DFT results

r²SCAN+rVV10 run on Br2 Ge3 I2 Te1 in Cm finished: formation energy = -0.31 eV per atom
r²SCAN+rVV10 run on cesium zirconate in Cmcm finished: formation energy = -2.73 eV per atom
r²SCAN+D3 run on Bi1 Br1 Cl1 I1 in Pnma finished: formation energy = -0.81 eV per atom
r2SCAN run on thallium antimony sulfide in P21 finished: formation energy = -0.39 eV per atom
r2SCAN run on H1 K2 Nb1 O4 in P21 finished: formation energy = -2.30 eV per atom
r²SCAN+rVV10 run on Pb1 Te2 Zn1 in P3m1 finished: formation energy = -0.44 eV per atom
r²SCAN+rVV10 run on KNaZrTe3 in P21 finished: formation energy = -1.10 eV per atom
r2SCAN run on Ba3 Ca1 Pt1 in R3m finished: formation energy = -0.39 eV per atom
r2SCAN run on La1 Pt1 Si1 in I41md finished: formation energy = -1.24 eV per atom
r²SCAN+rVV10 run on Tl3PTeSe2 in Cm finished: formation energy = -0.29 eV per atom
r2SCAN run on B3 Be1 N4 Rb1 in Pmm2 finished: formation energy = -1.24 eV per atom
r²SCAN+rVV10 run on Bi1 Cl6 Cs1 Sr1 in P312 finished: formation energy = -2.03 eV per atom
r2SCAN run on alpha-PbO2-type germanium dioxide finished: formation energy = -1.78 eV per atom; vs experiment: GeO2 (amorphous): formation enthalpy = -128.4 kcal/mol (298 K)
r2SCAN run on Li1 Rh1 Ru2 in P3m1 finished: formation energy = -0.01 eV per atom
r²SCAN+rVV10 run on Cr1 Li1 S2 in I41/amd finished: formation energy = -1.18 eV per atom
r²SCAN+U run on Li3UF6 in P4mm finished: formation energy = -3.43 eV per atom